O6 Pt1 Ra2 Sr1 [Fm-3m], cesium substituting for radium (CsRa), on 1 of 8 sublattice sites / DFT (r2SCAN) / lattice constant a 8.665 Å / mean distance from the doped site to its 12 nearest neighbours 3.174 Å / change in volume per atom 0.409 %
Al4 As2 P1 Sb1(100) surface [I-42m], 11.5 Å thick film / DFT (LDA) / electron affinity 4.85 eV
P1 S9 Se2 Ta2 W4 [P1], small pair separation / HSE06+D3(BJ) / density of states within about 0.4 eV of the Fermi level 0.208 states/eV per atom
TlBr [P63/mmc], (10-10) surface, 11.6 Å film / hybrid DFT (HSE06) / mean distance to the nearest neighbour 3.301 Å / distance between the film's outermost nuclei 10.20 Å / shortest distance between two atoms 3.248 Å
ordered AlAs0.6Sb0.4(11-20) surface [R3m], 6.2 Å thick film / hybrid DFT (HSE06) / mean distance to the nearest neighbour 2.486 Å / distance between the film's outermost nuclei 4.915 Å / shortest distance between two atoms 2.421 Å
HfTiNi4 [F-43m], neutral Ni vacancy, 24-atom cell / DFT (r2SCAN) / density of states within about 0.4 eV of the Fermi level 0.996 states/eV per atom
Ag1 Au3 Ta8 [P1] / hybrid DFT (HSE06) / calculated band gap 0.00 eV
Ir1 V3 Zr2 [P6_3/mmc] / DFT (PBEsol) / density of states within about 0.4 eV of the Fermi level 1.055 states/eV per atom
Co2 Rb1 Se2(101) surface [I4/mmm], 11.0 Å thick film / hybrid DFT (HSE06) / largest spin moment on one atom 2.300 μB
wurtzite-derived beryllium silicon nitride, copper substituting for silicon (CuSi), on 1 of 8 sublattice sites / DFT (PBEsol) / calculated widest gap near the Fermi level 4.079 eV / calculated gap between filled and empty levels 0.299 eV
Ga1 Ni1 Pt1 Sc1 [P6_3mc] / SevenNet-l3i5 (machine-learned potential) / volume 15.9 Å³/atom
Sr3CaIrO6 [R-3c], S substituting for O, 1 in 24 / HISS (remark: doubtful) / calculated widest gap near the Fermi level 2.221 eV